Computed values

Within DFT-PBEsol, tetragonal Ru2Sc3Tl in P4/mmm, no. 123 is found to have an average volume per atom of 18.0 Å³ per atom.